crystal; symmetry; theory; result
IrPdGe2; Pmc21; TPSS; density of states within about 0.2 eV of the Fermi level 0.188 states/eV per atom
Y₂ScAlN₄; Cm; DFT-PBEsol; mean electron mass 0.26 m_e
CaAl2Si2-type BaCd₂As₂; -; PET-OMat-S (machine-learned potential); volume 28.5 Å³/atom
Mg2AlTaO6; P4/mmm; DFT (LDA); energy of formation -2.83 eV/atom